| compound | system | functional | chlorine–nickel bond length to the surface before the kick [angstrom] | chlorine–aluminum bond length to the surface before the kick [angstrom] | initial Bader charge of the Cl recoil atom [e] | average QTAIM charge of the Al atoms directly bonded to it before the impulse [e] | average QTAIM charge of the Ni atoms directly bonded to it before the impulse [e] |
|---|---|---|---|---|---|---|---|
| (110) surface of NiAl, initially bare, with 4.3 chlorine atoms added per square nanometer | recoil ejection of Cl from the surface, kick along the outward normal to the Cl atom, which has 1 Cl-Ni and 1 Cl-Al bonds to the surface and is outermost, 0.92 nm² cell at 0 K | r2SCAN | 2.40 | 2.28 | -0.73 | 1.80 | -1.36 |